{"formula": "Li3Fe5O9", "sg": "P21", "xc": "r²SCAN", "theoretical density [g/cm^3]": 3.65, "signed distance to the hull of all other phases (positive above) [meV atom⁻¹]": 51, "crystal binding energy relative to isolated atoms [eV atom⁻¹]": 4.97}